InGaSeTe (P-6m2), at 4 GPa by MACE-MPA-0+D3(BJ) (machine-learned potential) (remark: without LO-TO splitting) => top zone-centre optical mode 286 cm^-1